Crystal  Symmetry  Functional  Remark  Theoretical bandgap [eV]
double perovskite Ba2InSbO6  -  HSE06  -  2.62
In7GeIrO8  F-43m  HSE06  -  1.39
C13H9ClO4  P2_1  r2SCAN+rVV10  -  2.17
FeV3Sb2(PO4)6  P1  HSE06  -  2.37
CaPo  Fm-3m  GW (G₀W₀@r2SCAN)  -  2.87
SrTmInBr6  P-31c  HSE06  4f levels left out  3.92
C11H13BrO3  C2  HSE06  -  5.06
Y2AlSi2  P4/mbm  r2SCAN  -  0.00
Ni2Pt2SnSi  P4mm  HSE06  -  0.00
HfIr6Al5  Immm  r2SCAN  -  0.00
MgTi4O8  F-43m  HSE06  -  1.13
C4H3N3O  Pna2_1  r2SCAN+rVV10  -  3.55